First-principles data

[r²SCAN+rVV10] HfSe2/Mo0.25W0.75S2 van der Waals heterostructure: interface binding energy = 15.6 meV/Å², interlayer spacing = 3.44 Å, interfacial dipole shift = 0.0228 eV
[r²SCAN+rVV10 with HSE06 band edges] Ru(0001) on NaF(110) (rock salt structure): n-type SBH = 3.83 eV
[r²SCAN+rVV10] hexagonal Be(0001)/zircon-type ZrSiO4(100) interface (remark: this method failed a lab check: work of separation): W_sep = 0.633 J/m2
[r²SCAN+rVV10 with HSE06 band edges] orthorhombic PbO(100) covered by α-Al(111) (remark: this method failed a lab check: a barrier's change between two metals on one substrate): n-type SBH = 0.934 eV, p-type SBH = 1.97 eV
[r²SCAN+rVV10] monoclinic BaTi2O5(10-1)/rhombohedral KYS2(10-14) interface: W_sep = 1.25 J/m2, shortest interatomic distance across the interface = 2.19 Å, interface dipole (ID) = -0.421 eV
[r²SCAN+rVV10 with HSE06 band edges] rhombohedral Sr2NBr(0001)/cubic CaS(100) heterojunction: band offset VBM(film) − VBM(substrate) = -0.513 eV, band offset CBM(film) − CBM(substrate) = -1.03 eV
[r²SCAN+rVV10] cubic PdCu3(100)/tetragonal BiOF(001) interface: shortest interatomic distance across the interface = 2.10 Å, interface dipole (ID) = 0.689 eV
[r²SCAN+rVV10] foordite SnNb2O6(001)/orthorhombic ScAlN2(100) [wurtzite (11-20)] interface: W_sep = 2.20 J/m2, shortest interatomic distance across the interface = 1.76 Å, interface dipole (ID) = 0.901 eV
[r²SCAN+rVV10 with HSE06 band edges] I41/amd TiO2(112) on Cmc21 ZrGeTe4(010): band offset VBM(film) − VBM(substrate) = -3.30 eV, band offset CBM(film) − CBM(substrate) = -0.343 eV
[r²SCAN] Ti3MoN4 (Pm-3m, No. 221): formation enthalpy = -1.50 eV atom⁻¹
[r²SCAN] interface between Ba3Pt and HfO2 (remark: a learned potential made the glass; this method failed a lab check: effective work function on HfO₂): effective work function = 3.23 eV
[r²SCAN+rVV10] Fm-3m CaO(100) on P-3m1 MgAl2C2(10-11), fit 2: W_sep = 1.69 J/m2, shortest interatomic distance across the interface = 1.86 Å, interface dipole (ID) = -1.79 eV